First-principles data

Ta4Nb5 (P-3m1), Hf substituting for Ta (next to 8 Nb), 1 in 16; r²SCAN+rVV10; density of states within about 0.4 eV of the Fermi level: 1.337 states/eV per atom
monoclinic Ni2CoFe (No. 6); MACE-MPA-0 (machine-learned potential) (remark: doubtful: it relaxed to a cell whose proportions differ from the given one's by over 8%); elastic Debye temperature: 470.7 K